Relaxed structures from a DFT study of the reaction Ti-O + CH3OH → Ti-OCH3 + H-O of one molecule with one Ti-O bond in amorphous TiO2

They can include metastable forms, forms that only their symmetry keeps from distorting, and reference structures, such as a clean host or a free molecule. Many lattices were held, and may come from another functional. Learned potentials proposed many of the starting structures, and made any amorphous part.

A cell of the film after the reaction (1 C, 4 H, 73 O and 36 Ti atoms), relaxed in r2SCAN+rVV10:
114
Lattice="10.7919 -0.0655 -0.2693 -0.0672 10.9667 -0.2822 -0.2748 -0.2858 10.7165" pbc="T T T"
O 9.556 9.714 -0.265
O 10.646 1.621 -0.144
Ti 3.618 6.97 -0.041
Ti 3.014 10.027 0.013
O 6.918 10.294 -0.041
O 2.502 2.495 0.097
O 6.601 5.011 0.072
O 1.385 10.648 0.1
O 9.042 6.122 0.29
Ti 7.042 3.082 0.417
O 1.593 6.615 0.4
Ti 7.017 6.715 0.389
Ti 3.82 3.581 0.629
Ti 0.937 3.122 0.77
O 5.356 7.613 0.784
Ti 10.631 -0.056 0.927
O 4.071 0.529 0.86
O 6.534 1.472 1.207
O 0.072 4.994 1.627
O 3.119 9.123 1.61
O 9.058 0.796 1.713
O 8.124 3.605 1.858
O 3.55 6.574 1.89
Ti 7.231 10.777 1.877
O 2.353 4.118 1.993
Ti 9.097 5.235 1.979
O 4.923 3.552 2.135
Ti 1.852 6.046 2.229
O 7.566 6.689 2.174
O 0.486 2.367 2.487
O 5.794 9.791 2.461
O 0.326 10.155 2.533
Ti 4.834 8.258 2.561
O 8.415 9.607 2.831
Ti 9.022 2.109 3.041
O 1.13 7.617 3.02
Ti 2.034 9.446 3.263
O 9.864 3.852 3.37
O 7.362 1.233 3.456
O 9.539 6.138 3.53
Ti 1.069 3.613 3.793
Ti 9.928 9.916 3.834
Ti 4.433 3.683 3.877
O 5.682 7.311 3.909
O 1.197 5.414 3.993
Ti 7.852 7.314 4.002
O 3.518 8.436 3.98
O 2.813 0.069 4.112
O 10.042 0.938 4.132
O 3.782 5.414 4.292
O 2.656 2.933 4.541
O 9.597 8.155 4.54
O 4.854 1.894 4.612
O 5.986 4.093 4.767
Ti 0.501 7.233 4.798
O 0.928 9.313 4.847
O 8.47 2.793 5.021
Ti 9.389 4.65 5.021
O 7.731 5.745 5.002
Ti 6.684 1.852 5.134
Ti 4.049 6.961 5.123
O 7.354 8.582 5.315
Ti 3.073 1.265 5.377
O 0.258 3.428 5.624
O 2.205 7.158 5.73
Ti 10.392 1.733 5.827
O 9.591 10.445 5.777
O 10.383 6.021 5.87
O 6.938 0.317 6.003
O 1.279 0.949 6.293
Ti 6.544 4.79 6.411
Ti 7.817 9.863 6.45
O 4.883 5.816 6.644
O 4.079 0.741 6.837
O 6.359 2.793 6.803
O 8.551 4.684 6.936
O 4.235 8.192 6.906
Ti 0.62 10.193 6.985
Ti 9.231 6.843 7.228
O 7.179 6.509 7.291
O 0.448 8.26 7.284
O 9.642 1.999 7.442
O 2.441 9.782 7.442
Ti 2.185 7.822 7.583
Ti 4.407 10.119 7.58
O 3.512 3.228 7.689
O 8.722 8.546 7.69
O 6.252 9.235 7.757
Ti 5.745 7.399 7.944
O 2.293 5.977 8.018
Ti 5.077 2.35 8.085
H 7.896 3.261 8.227
C 8.514 4.137 8.249
Ti 3.737 4.987 8.222
O 5.681 4.27 8.429
O 8.154 -0.125 8.594
H 9.519 3.886 8.551
O 0.029 -0.041 8.68
O 5.564 0.646 8.673
O 10.026 6.38 8.693
H 8.084 4.878 8.926
Ti 9.388 1.127 8.973
O 4.644 6.552 9.159
H 5.993 4.542 9.353
Ti 7.829 9.254 9.382
O 4.202 9.829 9.357
O 7.044 7.541 9.61
O 2.552 8.037 9.659
O 7.904 2.201 9.963
O 0.233 3.931 10.027
O 4.947 2.441 10.193
O 3.385 4.777 10.226
Ti -0.266 5.575 10.524
Ti 5.257 0.366 10.556

A cell of the film with the gas or its products, at a minimum along the reaction's path (1 C, 4 H, 73 O and 36 Ti atoms), relaxed in r2SCAN+rVV10:
114
Lattice="10.7919 -0.0655 -0.2693 -0.0672 10.9667 -0.2822 -0.2748 -0.2858 10.7165" pbc="T T T"
O 9.612 9.56 -0.268
O 10.708 1.506 -0.239
O 7.003 10.406 -0.104
O 8.272 5.284 -0.037
O 0.972 6.701 -0.048
Ti 3.163 10.146 0.031
Ti 6.57 6.556 0.126
Ti 7.192 3.367 0.164
O 2.608 2.625 0.263
Ti 4.101 3.675 0.403
O 5.881 4.829 0.455
O 1.574 10.672 0.692
Ti 10.542 -0.073 0.829
O 4.191 0.66 0.781
Ti 0.961 2.982 0.822
O 5.533 7.774 0.937
O 6.661 1.726 0.988
O 3.059 6.656 1.186
O 10.239 6.057 1.357
O 9.121 0.815 1.649
O 3.385 9.236 1.582
O 8.149 3.519 1.779
O 7.711 6.927 1.771
Ti 1.38 6.411 1.947
O 1.674 4.496 1.958
Ti 8.727 5.316 2.033
Ti 7.274 -0.04 2.119
O 4.427 3.56 2.215
O 5.736 10.141 2.344
O 0.437 2.402 2.515
Ti 4.924 8.336 2.492
O 0.097 10.175 2.48
Ti 1.931 9.801 2.757
Ti 9.226 2.232 2.93
O 8.296 9.683 2.929
O 1.523 7.942 2.969
O 9.956 4.094 3.154
O 7.434 1.387 3.341
O 4.375 6.731 3.36
Ti 7.95 7.809 3.494
Ti 1.197 4.008 3.727
O 8.345 5.836 3.843
O 9.912 8.048 3.804
O 6.272 8.133 3.803
O 2.663 0.281 3.858
O 0.855 5.872 3.897
Ti 10 9.981 3.859
Ti 4.329 3.475 3.961
O 3.647 9.032 4.045
O 10.104 0.969 4.119
O 2.551 2.667 4.333
H 4.764 10.724 4.273
O 2.98 4.826 4.488
O 5.007 1.892 4.611
H 3.172 8.341 4.663
O 0.997 9.567 4.729
O 8.654 2.774 4.87
O 5.554 4.63 4.872
Ti 0.687 7.541 4.889
C 4.391 9.902 4.872
Ti 9.449 4.742 4.955
Ti 4.036 6.151 4.962
Ti 6.899 1.666 5.098
Ti 2.97 1.241 5.341
H 5.251 9.379 5.297
O 0.313 3.644 5.53
O 2.609 7.338 5.538
O 8.112 8.201 5.529
H 3.67 10.191 5.633
Ti 10.401 1.958 5.72
O 10.263 6.279 5.711
O 9.695 10.399 5.771
O 7.122 0.108 5.87
O 1.321 1.098 6.251
O 8.294 4.816 6.348
Ti 8.067 9.702 6.518
O 6.489 2.751 6.608
Ti 6.419 4.74 6.604
O 4.768 5.952 6.801
O 4.139 0.962 6.928
O 0.663 8.34 6.904
Ti 0.738 10.344 6.909
Ti 8.94 6.829 7.004
O 7.036 6.519 7.2
O 9.696 2.186 7.346
O 4.254 8.318 7.254
O 3.594 3.351 7.439
O 2.551 9.983 7.377
Ti 2.366 8.013 7.536
Ti 4.563 10.235 7.604
O 6.402 9.233 7.691
O 8.883 8.493 7.843
Ti 5.16 2.333 7.9
O 2.416 6.196 8.109
Ti 5.698 7.428 8.062
Ti 3.864 4.945 8.221
O 5.755 4.233 8.31
O 9.597 6.003 8.454
O 8.338 -0.123 8.573
O 0.166 0.068 8.609
O 5.807 0.673 8.577
Ti 9.374 1.306 8.889
O 4.311 9.923 9.348
O 4.801 6.462 9.376
Ti 7.86 9.236 9.392
O 2.381 8.303 9.526
O 7.982 2.399 9.615
O 7.055 7.537 9.594
O 4.944 2.428 9.946
O 3.102 4.644 9.965
Ti 9.813 5.353 10.113
Ti 2.435 6.528 10.149
O -0.225 3.822 10.363
Ti 5.4 0.494 10.464

A cell of the film with the gas or its products, at a minimum along the reaction's path (1 C, 4 H, 73 O and 36 Ti atoms), relaxed in r2SCAN+rVV10:
114
Lattice="10.7919 -0.0655 -0.2693 -0.0672 10.9667 -0.2822 -0.2748 -0.2858 10.7165" pbc="T T T"
O 9.575 9.588 -0.31
O 10.465 1.501 -0.249
O 8.319 5.253 -0.099
O 6.937 10.369 -0.115
O 1.157 6.531 -0.026
Ti 3.078 10.17 0.022
O 2.584 2.562 0.111
Ti 7.149 3.363 0.089
Ti 6.565 6.574 0.141
O 1.451 10.809 0.077
Ti 4.063 3.631 0.432
O 5.895 4.841 0.436
Ti 10.54 10.836 0.51
Ti 0.931 2.887 0.654
O 4.19 0.647 0.778
O 6.668 1.662 0.929
O 5.47 7.761 0.96
O 10.29 5.959 1.313
O 3.205 6.603 1.335
O 9.089 0.661 1.74
O 8.168 3.445 1.67
O 7.711 6.89 1.711
O 3.18 9.382 1.686
O 1.719 4.337 1.827
Ti 8.743 5.255 1.908
Ti 1.481 6.285 1.91
Ti 7.274 0.053 2.026
O 4.485 3.54 2.235
O 0.426 2.299 2.421
Ti 4.841 8.567 2.411
O 5.719 10.115 2.373
O 0.402 10.236 2.495
Ti 9.113 2.184 2.925
O 1.401 7.818 2.908
O 8.212 9.624 2.971
O 9.911 4.007 3.092
O 7.314 1.422 3.304
Ti 2.105 9.638 3.316
Ti 1.08 3.774 3.517
Ti 7.942 7.664 3.496
O 9.862 8.001 3.611
O 8.389 5.787 3.744
O 6.034 7.665 3.689
Ti 9.938 9.959 3.68
O 0.997 5.653 3.817
Ti 4.457 3.794 3.992
O 3.638 8.496 4.007
O 10.002 0.952 4.132
O 3.82 5.586 4.175
O 2.856 0.24 4.289
O 2.613 3.124 4.405
H 5.231 -0.145 4.565
H 6.094 8.57 4.594
Ti 0.627 7.335 4.655
O 4.873 2.097 4.808
O 8.589 2.858 4.811
O 0.982 9.369 4.831
O 6.08 4.321 4.868
Ti 9.463 4.704 4.918
Ti 6.915 1.933 5.124
Ti 3.891 7.019 5.196
O 6.205 9.368 5.326
C 5.217 10.338 5.258
O 8.111 7.97 5.427
H 4.225 9.895 5.407
Ti 3.001 1.559 5.491
O 0.252 3.608 5.473
O 10.27 6.279 5.604
O 9.649 10.118 5.623
Ti 10.369 1.941 5.738
O 2.187 7.139 5.792
O 7.556 0.509 5.893
O 1.219 1.128 6.228
H 5.543 0.138 6.261
O 8.362 4.852 6.365
Ti 7.915 9.67 6.353
Ti 6.464 4.704 6.617
O 4.767 5.914 6.663
O 6.497 2.718 6.827
Ti 0.611 10.277 6.887
Ti 8.934 6.812 6.957
O 4.16 8.238 7.025
O 3.837 0.998 7.074
O 3.517 3.382 7.246
O 9.613 2.252 7.327
O 7.028 6.468 7.297
O 0.459 8.388 7.338
O 2.441 9.904 7.366
Ti 4.352 10.199 7.57
Ti 2.144 7.978 7.678
O 8.703 8.494 7.737
O 6.264 9.201 7.835
Ti 5.062 2.362 7.945
Ti 5.639 7.422 8.02
Ti 3.798 4.946 8.09
O 2.356 6.16 8.207
O 5.592 4.255 8.35
O 8.211 -0.164 8.445
O 0.004 0.149 8.488
O 5.657 0.641 8.503
O 9.671 6.101 8.457
Ti 9.244 1.268 8.8
Ti 7.795 9.201 9.321
O 4.205 9.884 9.331
O 4.695 6.544 9.351
O 7.844 2.397 9.496
O 7.037 7.507 9.615
O 2.404 8.238 9.636
O 3.186 4.596 9.947
O 4.935 2.405 9.97
Ti 9.905 5.339 10.057
O -0.201 3.772 10.226
Ti 2.677 6.491 10.235
Ti 5.352 0.441 10.402

A cell of the film with the gas or its products, at a minimum along the reaction's path (1 C, 4 H, 73 O and 36 Ti atoms), relaxed in r2SCAN+rVV10:
114
Lattice="10.7919 -0.0655 -0.2693 -0.0672 10.9667 -0.2822 -0.2748 -0.2858 10.7165" pbc="T T T"
O 9.642 9.531 -0.282
O 10.695 1.482 -0.221
O 0.999 6.649 -0.059
Ti 3.169 10.148 -0.053
O 7.054 10.414 -0.082
O 8.271 5.272 -0.023
Ti 7.208 3.377 0.168
Ti 6.529 6.581 0.182
O 2.606 2.629 0.276
Ti 4.126 3.644 0.421
O 5.889 4.823 0.493
Ti 10.509 10.843 0.559
O 4.199 0.676 0.716
O 1.61 10.73 0.699
Ti 0.949 2.939 0.83
O 6.69 1.721 1.004
O 5.497 7.727 1.035
O 3.042 6.556 1.224
O 10.227 6.084 1.343
O 3.41 9.207 1.44
O 9.18 0.792 1.674
O 8.188 3.505 1.777
O 7.735 6.939 1.788
Ti 1.351 6.312 1.902
O 1.64 4.477 1.97
Ti 8.731 5.31 2.037
Ti 7.359 0.011 2.108
O 4.401 3.569 2.242
O 5.776 10.253 2.368
O 0.462 2.393 2.547
O 0.15 10.055 2.459
Ti 5.017 8.537 2.578
Ti 2.048 9.908 2.683
Ti 9.29 2.242 2.95
O 8.334 9.685 2.941
O 1.728 7.894 3.045
O 9.974 4.103 3.16
H 2.666 7.611 3.286
O 7.506 1.409 3.353
O 4.208 6.959 3.445
Ti 8.007 7.82 3.498
O 2.534 0.44 3.764
Ti 1.23 4.041 3.791
O 8.369 5.841 3.846
O 9.965 8.034 3.792
O 6.312 8.147 3.841
O 3.645 9.284 3.793
O 0.844 5.879 3.903
Ti 10.072 9.971 3.862
Ti 4.358 3.523 3.992
O 10.16 0.952 4.129
O 3.004 4.89 4.433
O 2.605 2.73 4.477
O 5.075 1.933 4.593
H 4.644 -0.01 4.753
O 1.022 9.563 4.788
C 4.164 10.005 4.832
O 8.71 2.771 4.891
O 5.564 4.707 4.872
Ti 9.465 4.75 4.959
Ti 3.997 6.244 5.009
Ti 0.715 7.56 4.991
Ti 6.919 1.664 5.1
H 5.029 9.493 5.282
Ti 2.973 1.226 5.37
O 0.338 3.651 5.546
O 8.157 8.177 5.539
H 3.361 10.081 5.58
Ti 10.419 1.956 5.737
O 10.277 6.276 5.74
O 2.513 7.231 5.667
O 9.699 10.398 5.787
O 7.112 0.093 5.861
O 1.343 1.089 6.29
O 8.284 4.837 6.331
Ti 8.068 9.7 6.51
O 6.505 2.764 6.607
Ti 6.414 4.756 6.611
O 4.757 5.947 6.837
O 4.165 0.93 6.912
Ti 0.74 10.337 6.948
Ti 8.928 6.826 7.009
O 0.64 8.346 6.957
O 7.027 6.517 7.243
O 4.245 8.307 7.226
O 9.721 2.18 7.364
O 3.605 3.319 7.465
Ti 2.359 7.98 7.548
O 2.544 9.973 7.47
Ti 4.564 10.212 7.601
O 6.401 9.218 7.67
Ti 5.181 2.329 7.905
O 8.874 8.483 7.855
Ti 5.679 7.431 8.087
Ti 3.866 4.922 8.244
O 2.409 6.167 8.166
O 5.756 4.23 8.322
O 9.59 5.987 8.457
O 8.331 -0.132 8.566
O 0.155 0.061 8.641
O 5.803 0.66 8.578
Ti 9.371 1.293 8.902
O 4.765 6.476 9.409
Ti 7.875 9.219 9.393
O 4.394 9.852 9.361
O 2.374 8.282 9.534
O 7.977 2.391 9.608
O 7.019 7.555 9.628
O 4.991 2.424 9.958
O 3.132 4.616 9.989
Ti 9.804 5.334 10.107
Ti 2.489 6.517 10.178
O -0.242 3.796 10.389
Ti 5.437 0.478 10.467

A cell of the film after the reaction (1 C, 4 H, 73 O and 36 Ti atoms), relaxed in r2SCAN+rVV10:
114
Lattice="10.7919 -0.0655 -0.2693 -0.0672 10.9667 -0.2822 -0.2748 -0.2858 10.7165" pbc="T T T"
O 10.602 1.512 -0.209
O 9.609 9.526 -0.213
O 8.23 5.247 -0.055
O 0.946 6.659 -0.08
O 7.043 10.437 -0.142
Ti 3.144 10.103 0.04
O 1.498 10.698 0.057
Ti 7.164 3.38 0.156
Ti 6.463 6.586 0.169
O 2.549 2.629 0.272
Ti 4.079 3.627 0.386
O 5.837 4.816 0.457
Ti 10.62 10.809 0.535
O 4.153 0.674 0.73
Ti 0.892 2.96 0.802
O 6.65 1.707 0.999
O 5.383 7.757 0.972
O 2.982 6.599 1.195
O 10.18 6.108 1.321
O 9.216 0.758 1.693
O 7.677 6.931 1.718
O 3.23 9.416 1.742
O 8.155 3.487 1.751
O 1.576 4.534 1.932
Ti 1.297 6.377 1.898
Ti 7.366 0.043 2.027
Ti 8.689 5.305 1.972
O 4.38 3.568 2.204
O 5.806 10.199 2.232
O 0.459 2.388 2.516
Ti 4.926 8.549 2.513
O 0.494 10.271 2.504
Ti 9.273 2.216 2.913
O 8.377 9.69 2.89
O 9.945 4.078 3.11
O 1.778 7.852 3.181
O 7.499 1.377 3.341
H 2.729 7.471 3.299
O 4.149 6.937 3.37
Ti 2.246 9.888 3.408
Ti 8.006 7.815 3.451
Ti 1.199 4.035 3.739
O 6.302 8.065 3.669
O 9.995 8.09 3.746
Ti 10.074 10.013 3.726
O 8.379 5.876 3.769
O 0.743 5.865 3.919
Ti 4.316 3.511 3.954
O 10.141 0.992 4.174
O 3.901 9.203 4.187
O 2.544 2.739 4.318
H 5.488 10.489 4.263
O 2.963 4.911 4.423
O 2.825 0.389 4.525
O 5.128 2.025 4.634
O 5.527 4.754 4.845
O 8.658 2.825 4.858
Ti 9.455 4.786 4.886
O 1.042 9.556 4.869
C 4.871 9.892 4.925
Ti 3.977 6.25 4.968
Ti 0.689 7.508 5.015
Ti 6.943 1.722 5.091
H 5.518 9.184 5.441
O 0.295 3.684 5.549
O 8.061 8.149 5.502
H 4.372 10.61 5.565
O 10.227 6.292 5.732
O 2.467 7.187 5.692
O 9.697 10.275 5.703
Ti 2.811 1.653 5.817
Ti 10.297 2.038 5.76
O 7.229 0.201 5.93
O 8.214 4.893 6.217
O 1.185 1.207 6.486
Ti 8.068 9.682 6.487
O 6.524 2.794 6.646
Ti 6.351 4.766 6.572
O 4.706 5.957 6.814
Ti 8.856 6.802 6.984
O 0.603 8.322 6.991
Ti 0.676 10.31 6.958
O 4.045 0.977 7.083
O 3.543 3.324 7.144
O 4.205 8.298 7.227
O 6.975 6.469 7.299
O 9.594 2.211 7.382
O 2.507 9.958 7.424
Ti 2.328 7.976 7.547
Ti 4.511 10.177 7.629
O 6.367 9.192 7.693
O 8.843 8.46 7.835
Ti 5.21 2.301 7.903
Ti 3.766 4.876 8.127
O 2.338 6.13 8.127
Ti 5.63 7.421 8.105
O 5.606 4.208 8.298
O 9.541 5.95 8.41
O 8.295 -0.168 8.567
O 0.037 0.058 8.608
O 5.805 0.642 8.561
Ti 9.304 1.273 8.91
O 4.695 6.455 9.387
Ti 7.873 9.199 9.396
O 4.349 9.846 9.384
O 7.875 2.38 9.575
O 6.98 7.541 9.642
O 2.431 8.222 9.554
O 4.932 2.394 9.932
O 3.091 4.558 9.903
Ti 9.768 5.346 10.073
Ti 2.452 6.467 10.132
O -0.292 3.807 10.347
Ti 5.381 0.472 10.459
